Simulation summary

Compound  Case  Functional  Remark  Electron barrier (interface that the polarization points away from) [eV]  Electron barrier (interface that the polarization points toward) [eV]  Hole barrier (interface that the polarization points away from) [eV]  Hole barrier (interface that the polarization points toward) [eV]
Pt(001)/P4mm-BaTiO3(001)/Pt(001) junction in short circuit  17 cation planes, terminated by BaO, fcc Pt lattice-matched to the film, abrupt interfaces, single-domain polarization, all outermost cations at the top interface substituted by La, downward polarization (away from the top)  PBEsol on r2SCAN+rVV10 geometries  the same calculation in HSE06 missed its lab check  0.86  1.02  0.97  0.81